an isolated Cd⁰–Te⁰ atom pair (energetically lowest electronic state obtained) was studied in scalar-relativistic r2SCAN, where its HOMO energy at 2.4 Å equals -5.22 eV and its HOMO energy at 2.6 Å equals -5.07 eV.
Within scalar-relativistic r2SCAN, an isolated Al⁰–Nb⁰ atom pair (energetically lowest electronic state obtained) is found to have a HOMO energy at 0.5 Å of -4.28 eV, a HOMO energy at 0.6 Å of -4.54 eV, a HOMO energy at 0.7 Å of -4.21 eV, a HOMO energy at 0.8 Å of -4.11 eV, a HOMO energy at 0.9 Å of -3.95 eV and a HOMO energy at 1 Å of -3.69 eV.
Within scalar-relativistic r2SCAN, an isolated pair of neutral Sc and Au atoms (lowest electronic state found) is found to have a HOMO energy at 0.3 Å of -4.42 eV, a HOMO energy at 0.35 Å of -4.94 eV, a HOMO energy at 0.4 Å of -4.77 eV, a HOMO energy at 0.45 Å of -1.79 eV, a HOMO energy at 0.5 Å of -3.12 eV and a HOMO energy at 0.6 Å of -3.65 eV.
Within scalar-relativistic r2SCAN, an isolated pair of neutral He and Hf atoms (lowest electronic state found) is found to have a HOMO energy at 0.35 Å of -4.15 eV, a HOMO energy at 0.4 Å of -3.78 eV, a HOMO energy at 0.45 Å of -4.46 eV, a HOMO energy at 0.5 Å of -4.61 eV, a HOMO energy at 0.6 Å of -4.82 eV and a HOMO energy at 0.7 Å of -4.77 eV.
Within scalar-relativistic r2SCAN, an isolated pair of neutral F and Ti atoms (lowest electronic state found) is found to have a HOMO energy at 0.125 Å of -3.29 eV, a HOMO energy at 0.15 Å of -3.08 eV, a HOMO energy at 0.2 Å of -2.86 eV, a HOMO energy at 0.25 Å of -2.67 eV, a HOMO energy at 0.3 Å of -3.07 eV and a HOMO energy at 0.35 Å of -3.41 eV.
an isolated Lu⁰–Ir⁰ atom pair (energetically lowest electronic state obtained) was studied in scalar-relativistic r2SCAN, where its HOMO energy at 1.6 Å equals -3.78 eV, its HOMO energy at 1.8 Å equals -4.38 eV and its HOMO energy at 2 Å equals -4.12 eV.
an isolated pair of neutral Ar and Re atoms (lowest electronic state found) was studied in scalar-relativistic r2SCAN, where its HOMO energy at 3.5 Å equals -4.77 eV.
Within scalar-relativistic r2SCAN, an isolated Y⁰–Te⁰ atom pair (energetically lowest electronic state obtained) is found to have a HOMO energy at 2.4 Å of -4.17 eV.
Within scalar-relativistic r2SCAN, an isolated Fe⁰–Rb⁰ atom pair (energetically lowest electronic state obtained) is found to have a HOMO energy at 1.2 Å of -4.53 eV, a HOMO energy at 1.3 Å of -4.05 eV, a HOMO energy at 1.4 Å of -3.67 eV, a HOMO energy at 1.5 Å of -3.24 eV, a HOMO energy at 1.6 Å of -2.92 eV and a HOMO energy at 1.8 Å of -3.38 eV.
an isolated N⁰–Te⁰ atom pair (energetically lowest electronic state obtained) was studied in scalar-relativistic r2SCAN, where its HOMO energy at 1 Å equals -4.10 eV, its HOMO energy at 1.1 Å equals -3.78 eV, its HOMO energy at 1.2 Å equals -3.82 eV, its HOMO energy at 1.3 Å equals -3.97 eV, its HOMO energy at 1.4 Å equals -4.17 eV and its HOMO energy at 1.5 Å equals -4.41 eV.
Within scalar-relativistic r2SCAN, an isolated Mg⁰–Zr⁰ atom pair (energetically lowest electronic state obtained) is found to have a HOMO energy at 1.1 Å of -3.90 eV, a HOMO energy at 1.2 Å of -3.64 eV, a HOMO energy at 1.3 Å of -3.36 eV, a HOMO energy at 1.4 Å of -3.20 eV, a HOMO energy at 1.5 Å of -3.09 eV and a HOMO energy at 1.6 Å of -3.58 eV.
an isolated H⁰–Ti⁰ atom pair (energetically lowest electronic state obtained) was studied in scalar-relativistic r2SCAN, where its HOMO energy at 0.6 Å equals -2.85 eV, its HOMO energy at 0.7 Å equals -4.35 eV, its HOMO energy at 0.8 Å equals -4.30 eV, its HOMO energy at 0.9 Å equals -2.77 eV, its HOMO energy at 1 Å equals -2.95 eV and its HOMO energy at 1.1 Å equals -3.11 eV.
Within scalar-relativistic r2SCAN, an isolated pair of neutral Co and Ag atoms (lowest electronic state found) is found to have a HOMO energy at 0.3 Å of -5.63 eV, a HOMO energy at 0.35 Å of -5.91 eV, a HOMO energy at 0.4 Å of -5.85 eV, a HOMO energy at 0.45 Å of -5.30 eV, a HOMO energy at 0.5 Å of -5.80 eV and a HOMO energy at 0.6 Å of -4.69 eV.
an isolated Ar⁰–Hf⁰ atom pair (energetically lowest electronic state obtained) was studied in scalar-relativistic r2SCAN, where its HOMO energy at 3.5 Å equals -3.67 eV.
an isolated I⁰–Xe⁰ atom pair (energetically lowest electronic state obtained) was studied in scalar-relativistic r2SCAN, where its HOMO energy at 0.8 Å equals -3.78 eV, its HOMO energy at 0.9 Å equals -3.60 eV, its HOMO energy at 1 Å equals -2.79 eV, its HOMO energy at 1.1 Å equals -2.03 eV, its HOMO energy at 1.2 Å equals -1.96 eV and its HOMO energy at 1.3 Å equals -1.76 eV.
an isolated pair of neutral Se and Au atoms (lowest electronic state found) was studied in scalar-relativistic r2SCAN, where its HOMO energy at 1.4 Å equals -5.20 eV, its HOMO energy at 1.5 Å equals -5.18 eV, its HOMO energy at 1.6 Å equals -5.19 eV, its HOMO energy at 1.8 Å equals -5.27 eV, its HOMO energy at 2 Å equals -5.39 eV and its HOMO energy at 2.2 Å equals -5.50 eV.
Within scalar-relativistic r2SCAN, an isolated C⁰–K⁰ atom pair (energetically lowest electronic state obtained) is found to have a HOMO energy at 0.35 Å of -3.71 eV, a HOMO energy at 0.4 Å of -3.71 eV, a HOMO energy at 0.45 Å of -3.89 eV, a HOMO energy at 0.5 Å of -4.51 eV, a HOMO energy at 0.6 Å of -5.01 eV and a HOMO energy at 0.7 Å of -4.01 eV.
an isolated Li⁰–Ag⁰ atom pair (energetically lowest electronic state obtained) was studied in scalar-relativistic r2SCAN, where its HOMO energy at 0.8 Å equals -3.55 eV, its HOMO energy at 0.9 Å equals -3.56 eV, its HOMO energy at 1 Å equals -3.84 eV, its HOMO energy at 1.1 Å equals -4.16 eV, its HOMO energy at 1.2 Å equals -4.38 eV and its HOMO energy at 1.3 Å equals -4.51 eV.
an isolated Ti⁰–Lu⁰ atom pair (energetically lowest electronic state obtained) was studied in scalar-relativistic r2SCAN, where its HOMO energy at 0.7 Å equals -4.38 eV, its HOMO energy at 0.8 Å equals -4.90 eV, its HOMO energy at 0.9 Å equals -4.04 eV, its HOMO energy at 1 Å equals -3.81 eV, its HOMO energy at 1.1 Å equals -3.59 eV and its HOMO energy at 1.2 Å equals -2.86 eV.
Within scalar-relativistic r2SCAN, an isolated Y⁰–Hf⁰ atom pair (energetically lowest electronic state obtained) is found to have a HOMO energy at 2.4 Å of -3.33 eV.
Within scalar-relativistic r2SCAN, an isolated pair of neutral Br and Ru atoms (lowest electronic state found) is found to have a HOMO energy at 0.3 Å of -5.07 eV, a HOMO energy at 0.35 Å of -1.07 eV, a HOMO energy at 0.4 Å of -2.41 eV, a HOMO energy at 0.45 Å of -5.38 eV, a HOMO energy at 0.5 Å of -5.72 eV and a HOMO energy at 0.6 Å of -4.81 eV.
an isolated P⁰–Zn⁰ atom pair (energetically lowest electronic state obtained) was studied in scalar-relativistic r2SCAN, where its HOMO energy at 1.8 Å equals -5.05 eV, its HOMO energy at 2 Å equals -4.80 eV and its HOMO energy at 2.2 Å equals -4.80 eV.
an isolated Y⁰–Ir⁰ atom pair (energetically lowest electronic state obtained) was studied in scalar-relativistic r2SCAN, where its HOMO energy at 0.8 Å equals -2.90 eV, its HOMO energy at 0.9 Å equals -3.21 eV, its HOMO energy at 1 Å equals -3.30 eV, its HOMO energy at 1.1 Å equals -3.29 eV, its HOMO energy at 1.2 Å equals -3.27 eV and its HOMO energy at 1.3 Å equals -3.28 eV.
an isolated Ni⁰–Re⁰ atom pair (energetically lowest electronic state obtained) was studied in scalar-relativistic r2SCAN, where its HOMO energy at 1.4 Å equals -4.51 eV, its HOMO energy at 1.5 Å equals -4.49 eV, its HOMO energy at 1.6 Å equals -4.50 eV, its HOMO energy at 1.8 Å equals -4.54 eV and its HOMO energy at 2 Å equals -4.46 eV.
an isolated S⁰–Ag⁰ atom pair (energetically lowest electronic state obtained) was studied in scalar-relativistic r2SCAN, where its HOMO energy at 1.2 Å equals -5.78 eV, its HOMO energy at 1.3 Å equals -5.66 eV, its HOMO energy at 1.4 Å equals -5.59 eV, its HOMO energy at 1.5 Å equals -5.54 eV, its HOMO energy at 1.6 Å equals -5.51 eV and its HOMO energy at 1.8 Å equals -5.46 eV.
Within scalar-relativistic r2SCAN, an isolated P⁰–Sn⁰ atom pair (energetically lowest electronic state obtained) is found to have a HOMO energy at 0.25 Å of -5.81 eV, a HOMO energy at 0.3 Å of -7.60 eV, a HOMO energy at 0.35 Å of -3.49 eV, a HOMO energy at 0.4 Å of -1.45 eV, a HOMO energy at 0.45 Å of -1.05 eV and a HOMO energy at 0.5 Å of -2.09 eV.
an isolated pair of neutral Mn and Mo atoms (lowest electronic state found) was studied in scalar-relativistic r2SCAN, where its HOMO energy at 0.6 Å equals -2.75 eV, its HOMO energy at 0.7 Å equals -3.05 eV, its HOMO energy at 0.8 Å equals -3.03 eV, its HOMO energy at 0.9 Å equals -3.18 eV, its HOMO energy at 1 Å equals -3.31 eV and its HOMO energy at 1.1 Å equals -3.36 eV.
Within scalar-relativistic r2SCAN, an isolated Sr⁰–Xe⁰ atom pair (energetically lowest electronic state obtained) is found to have a HOMO energy at 1.4 Å of -3.18 eV, a HOMO energy at 1.5 Å of -3.12 eV, a HOMO energy at 1.6 Å of -3.12 eV, a HOMO energy at 1.8 Å of -3.04 eV, a HOMO energy at 2 Å of -2.97 eV and a HOMO energy at 2.2 Å of -2.96 eV.
an isolated Mg⁰–V⁰ atom pair (energetically lowest electronic state obtained) was studied in scalar-relativistic r2SCAN, where its HOMO energy at 0.15 Å equals -5.50 eV, its HOMO energy at 0.2 Å equals -5.21 eV, its HOMO energy at 0.25 Å equals -4.67 eV, its HOMO energy at 0.3 Å equals -4.29 eV, its HOMO energy at 0.35 Å equals -3.12 eV and its HOMO energy at 0.4 Å equals -3.21 eV.
an isolated Ne⁰–Y⁰ atom pair (energetically lowest electronic state obtained) was studied in scalar-relativistic r2SCAN, where its HOMO energy at 1.1 Å equals -3.54 eV, its HOMO energy at 1.2 Å equals -3.16 eV, its HOMO energy at 1.3 Å equals -2.96 eV, its HOMO energy at 1.4 Å equals -2.88 eV, its HOMO energy at 1.5 Å equals -2.87 eV and its HOMO energy at 1.6 Å equals -2.90 eV.
an isolated pair of neutral Be and Cd atoms (lowest electronic state found) was studied in scalar-relativistic r2SCAN, where its HOMO energy at 0.4 Å equals -5.28 eV, its HOMO energy at 0.45 Å equals -5.40 eV, its HOMO energy at 0.5 Å equals -5.50 eV, its HOMO energy at 0.6 Å equals -5.55 eV, its HOMO energy at 0.7 Å equals -5.06 eV and its HOMO energy at 0.8 Å equals -4.50 eV.
Within scalar-relativistic r2SCAN, an isolated P⁰–Cd⁰ atom pair (energetically lowest electronic state obtained) is found to have a HOMO energy at 1.2 Å of -5.83 eV, a HOMO energy at 1.3 Å of -5.68 eV, a HOMO energy at 1.4 Å of -5.55 eV, a HOMO energy at 1.5 Å of -5.42 eV, a HOMO energy at 1.6 Å of -5.29 eV and a HOMO energy at 1.8 Å of -5.02 eV.